compound & system & method & remark & band position (harmonic approximation) [1/cm] & harmonic freq. (deuterated, H → D) [1/cm] \\
\hline
α-cristobalite SiO2(101) with 4.9 single silanols per nm² & band of the La-O stretch of OH bonded to La (one mode per cell) at the reacting site after the step La-O-H* + HfCl4 → La-O-HfCl3* + HCl (earlier: LaCp3 binds at O-H and loses Cp as CpH, then H2O replaces the grafted group's Cp with OH, releasing CpH (twice)), 1.6 nm² cell & r2SCAN+rVV10 & such values missed their lab check in r2SCAN+rVV10; the product may have lower forms; less sure, as it couples to atoms that were held & 484 & 469 \\